{"compound": "low-density non-crystalline InGaZnO4 (mass density 5.53 g/cm³)", "system": "O atom (bonded to 1 In, 1 Ga and 1 Zn at 1.78 to 2.15 Å), non-defective cell, melt-quench realization 4", "method": "LAK on r²SCAN geometries", "remark": "such values missed their lab check; a learned potential made the glass", "quadrupole coupling C_Q of ¹⁷O [MHz]": 4.97}